Calculated properties

At the HISS level, C on Si's site near the interface of nitrided SiO2 on the polar faces of 4H-SiC (1.1 Å into the 4H-SiC from interface 2, the C face, (000-1), of 4H-SiC against nitrided SiO2, at a site bonded to 2 C + 2 N) (remark: one site in one model; includes a wider rearrangement of the stack; its rebonding leaves an atom further out short of a bond; not converged with the cell's size; the same calculation in HSE06 missed its lab check) shows a trap energy E_T − E_V for the +2/+1 transition, with E_V of 4H-SiC of 1.05 eV.